DFT results

crystal; symmetry; theory; remark; result
trigonal MgCdZnO3; P3m1, #156; PBE; doubtful; directional harmonic mean hole mass ⟨1/mh*⟩⁻¹ 1.116 m0
rhombohedral ordered AlAs0.5Sb0.5; R3m, #160; optB88-vdW; -; "directional harmonic mean hole mass ⟨1/mh*⟩⁻¹ 0.192 m0; arithmetic mean of the Voigt and Reuss shear moduli 34.75 GPa; aggregate Young's modulus Y (VRH) 86.26 GPa; second-order elastic constant C11 106.7 GPa; second-order elastic constant C12 31.79 GPa"